Within rev-vdW-DF2//r2SCAN+rVV10, the reaction OH* + H2S → SH* + H2O (surface group's replacement) on hydroxylated wurtzite ZnO(0001) surface with a bridging OH density of 5.6 nm⁻² (slab model with a 1.08 nm² lateral cell) (remark: not checked against measurements; the polar slab has an unscreened field) is found to have an adsorption energy before reaction (negative if bound) of -0.30 eV and a best-site reaction energy including product desorption, from separated reactants to separated products (best of the sites found) of -0.62 eV.
The (Zn_Al–Ge_Al) defect complex in wurtzite AlN (space group P63mc) (most stable configuration of each charge state) was studied in DFT-HSE06 (remark: the pair may not be bound; not checked against measurements), where its relaxation volume in charge state -2 with the Fermi level at the valence band maximum equals 13.7 Å^3, its V_rel (q = -2, EF = CBM) equals -0.3 Å^3, its change in formation energy per unit tensile biaxial strain in the (001) plane for charge state -2 with the Fermi level at the valence band maximum equals -342 meV/%, its lowest slope of formation energy vs. tensile strain among defect orientations, uniaxial stress along [100], charge -2, Fermi level at the valence band maximum equals -126 meV/% and its max. dE_f/dε over orientations (uniaxial stress ∥ [100], tensile ε > 0, q = -2, EF = E_VBM) equals -116 meV/%.
Within ωB97M-V/SMD//B3LYP-D4, the aqueous cleavage of the Si-B bond of SiH2(OH)-BH3⁻ (a cluster model of boron-doped silicon) by water (helped by NH3) (3 further explicit waters, etchant at 1 mol/L, direct path with no adduct) (remark: this method missed its lab check) is found to have a gas-phase electronic contribution to ΔG‡ at 25 °C of 18.6 kJ mol⁻¹, a continuum solvation correction ΔΔG_solv to the free-energy barrier at 25 °C of 79.2 kJ mol⁻¹, a ΔZPVE term in ΔG‡ (25 °C) of 0.3 kJ mol⁻¹, a thermal enthalpy correction to ΔG‡ (excluding ZPE) at 25 °C of -2.5 kJ mol⁻¹ and a −TΔS contribution to ΔG‡ at 25 °C of 53.2 kJ mol⁻¹.
An O atom (bonded to 1 In and 2 Ga; 2.86 Å from the defect) at interstitial H (charge -1; as a hydroxyl; nearest metals Ga at 2.2 Å, Zn at 2.4 Å, Zn at 2.5 Å, Ga at 2.5 Å and Zn at 2.6 Å) in amorphous InGaZnO_x (In/Ga/Zn molar ratio 1/2/1) was studied in DFT-r2SCAN (remark: not checked against measurements; a learned potential made the glass; metals trap two of the electrons, and in HSE06 such forms are almost never as stable as charge +1; includes a lasting rearrangement of the glass; without the cell's charged background, about 0.2 eV higher per unit of positive charge; with the core hole its sign may differ), where its initial-state chemical shift of the O 1s binding energy from its mean in the defect-free film equals 0.15 eV and its initial-state chemical shift of the O 1s XPS binding energy from the same atom's defect-free value equals 0.16 eV.
Cr dissolved in NiSi2 (space group Fm-3m) (element-rich limits at μi = μi(pure element) or where a vacancy formation energy reaches zero, other compounds neglected) was studied in PBEsol on r2SCAN geometries (remark: the same calculation in r2SCAN missed its lab check), where its equilibrium activation energy Q for diffusion via Ni vacancies in the Ni-rich limit, measured from its lowest-energy site equals 6.95 eV and its equilibrium activation energy for diffusion by the Ni vacancy mechanism, relative to its most stable site (Si-rich limit) equals 4.78 eV.
Within DFT-r2SCAN, Ta on In's site in zinc-blende InP (space group F-43m) (in its lowest form at each charge) is found to have an E(+2/+1) - E_VBM of 0.40 eV, a pressure coefficient of ε(+2/+1) − EV of -23 meV/GPa and a d[EC − ε(+2/+1)]/dP of 108 meV/GPa.
An N atom (in C2H6N; bonded to 2 C, and to 2 Co of the surface) of the adsorbed product of the step Ti(NMe2)4 → Ti(NMe2)3* + NMe2* on clean Co(0001) (surface coverage 1.19 nm⁻²) was studied in r2SCAN+rVV10 (remark: the product may have lower forms), where its N–C bond length equals 1.46 angstrom, its min. N-Co bond length (to surface) equals 2.01 angstrom, its maximum bond length r_max(N–Co_surf) equals 2.02 angstrom and its vertical distance above the highest heavy atom of the adsorbate-free surface equals 1.7 angstrom.
S diffusion into the Si-terminated C54-TiSi2(111) surface (axes chosen so that a < b < c, 1.5 sulfur atoms per square nanometre, from its most stable site on the surface to its most stable site down to 2.15 Å below) was studied in BEEF-vdW + harmonic transition-state theory on rescaled rev-vdW-DF2 geometries and vibrations (remark: not checked against measurements; the clean surface is partly reconstructed; the saddle leads to a state with a displaced host atom), where its log₁₀(k/s⁻¹) at 200 °C equals -26.7, its log₁₀(k/s⁻¹) at 300 °C equals -19.9 and its log₁₀(k/s⁻¹) at 400 °C equals -15.1.
An interstitial helium atom at a (0001) single Shockley fault (1SSF) with (3,1) stacking in SiC (space group P63mc) (polytype 4H, Zhdanov numbers along the outward normal of the Si face, net charge 0) was studied in r2SCAN (VASP) (remark: not checked against measurements), where its guest–fault segregation energy, lowest site near the fault centre, negative if bound equals -0.009 eV.
Within HSE06 on r2SCAN+rVV10 geometries, a free-standing (001) film of 6 cation layers cut from polar orthorhombic (Pca21) ZrO2 (polar axis c, with 1 NH3 taken up on each face per 27 Å² cell, faces named by its polarization as cut) (remark: not checked against measurements; the film left that phase as it relaxed, and what it became depends on the search; rough, as the bare film leaves this phase) is found to have a total-energy change on adsorption per NH3 added to the pristine slab (negative if stabilizing) of -0.856 eV.
Within HISS, a complex of one nitrogen vacancy and 2 hydrogen atoms near the interface of Si3N4 on Si(001) (within non-crystalline Si3N4, 2.1 Å from interface no. 1) (remark: one site in one model; the defect moves or rebonds away from this site; includes a wider rearrangement of the stack; not checked against measurements) is found to have an E(products) − E(reactants) for passivation by atom exchange with molecular H2, with εF at silicon midgap of -0.93 eV.
Within r2SCAN+rVV10//rev-vdW-DF2, the reaction Rh(acac)(CO)2* + H* → Rh(CO)2* + Hacac* on Rh(211) precovered with 11.2 H per nm² (1.78 nm² cell, Hacac: acetylacetone (enol), acac: acetylacetonate) (remark: the same calculation in rev-vdW-DF2 missed its lab check on clean surfaces' barriers; the barrier may be too low, as DFT didn't follow the whole path; DFT didn't follow the whole path; the slab's lower magnetic state isn't used) is found to have an activation energy Ea (reference: reactants adsorbed separately) of 0.57 eV.
An O atom (bonded to 1 In, 1 Ga and 2 Zn; 3.26 Å from the defect) at an O vacancy holding one H (charge +1; as H on metal; the missing O was bonded to 1 Ga and 3 Zn; nearest metals Zn at 2.0 Å, Zn at 2.2 Å, Ga at 2.3 Å, Zn at 2.7 Å and Zn at 3.3 Å) in amorphous InGaZnO_x (In/Ga/Zn molar ratio 2/1/2) was studied in DFT-r2SCAN (remark: not checked against measurements; a learned potential made the glass; without the cell's charged background, about 0.2 eV higher per unit of positive charge; with the core hole its sign may differ), where its initial-state chemical shift of the O 1s binding energy from its mean in the defect-free film equals -0.08 eV and its initial-state chemical shift of the O 1s XPS binding energy from the same atom's defect-free value equals 0.08 eV.
the reaction dmap* → CH3N(CH3)CH2C(CH3)O* + H* on Al/Ni-terminated NiAl(110) precovered with 6.4 O per nm² (0.94 nm² cell, dmap: 1-dimethylamino-2-propoxide) was studied in RPBE//rev-vdW-DF2 (remark: the surface itself rearranges; the layer rearranges into a higher form than its reference, and a lower one may exist; the barrier may be too high, as the path starts above the reactants' lowest state; the search may have missed a lower arrangement of the layer), where its ETS − E(separately adsorbed products) equals 0.27 eV.
The (Ti_Hf–S_O) defect complex in monoclinic HfO2 (space group P21/c) (charge -1, spin 1/2, on the O site with 3 Hf at a mean 2.08 Å, about C1 symmetry, nucleus: Ti with 5 O at 1.91 to 2.20 Å and 1 S at 2.31 Å, part of the defect and with the most spin) was studied in DFT-HSE06 (remark: transition-metal guests' couplings missed their lab check; much of the isotropic part may be the PAW potential's error; the orbital term is left out, and may be large), where its ⁴⁷Ti hyperfine matrix eigenvalue with the smallest absolute value equals 12.7 MHz, its principal titanium-47 hyperfine parameter of intermediate magnitude equals 23.5 MHz, its largest-magnitude principal value of the ⁴⁷Ti hyperfine tensor equals 68.4 MHz and its core-polarization contribution to the ⁴⁷Ti isotropic hyperfine coupling equals 58.7 MHz.
Within ωB97X-D3(BJ), the activated complex of the bimolecular gas-phase abstraction in which ZrF4 and GeH3 react to form ZrF3 and GeH3F (doublet PES) is found to have an imag. freq. (abs. value) of 71 cm^-1, a r_Zr–Ge (extra reactant–reactant bond) of 3.16 angstrom, a Mayer bond order for the additional inter-reactant Zr-Ge bond of 0.33, a sum of Hirshfeld atomic charges Σq over the fragment from reactant 1 of -0.31 e and a sum of atomic spin populations over the first reactant of 0.78.